Computed values

## (010)-oriented monoclinic Cu2HgIn2S5 surface in No. 8, 7.9 Å thick film
HSE06 results
ionization potential (IP): 5.75 eV

## ilmenite-type SnTiO3, ultrathin sheet, 2 layers thick
HSE06 results
ionization potential (IP): 5.10 eV

## LiZnCl3 in C2/m, sheet, 2 layers
HSE06+D3 results
ionization potential (IP): 8.86 eV

## MnPt3O8, neutral oxygen vacancy (V_O) (next to 1 Mn and 2 Pt) in a sheet, 36-site supercell
HISS results
remark: not the ground state
ionization potential (IP): 8.67 eV

## CdHg2Zn2S5 in R3m, (11-20) surface, 6.0 Å film
HSE06 results
ionization potential (IP): 6.45 eV

## (110)-oriented triclinic Ag2PdSnF8 surface in No. 2, 11.2 Å thick film
vdW-DF2 results
ionization potential (IP): 7.04 eV

## BSe in P-3m1, sheet, 2 layers
r²SCAN+D3(BJ) results
remark: doubtful: the cell may not be fully relaxed
ionization potential (IP): 5.40 eV

## Sb2Te3, ultrathin sheet
LDA results
ionization potential (IP): 5.14 eV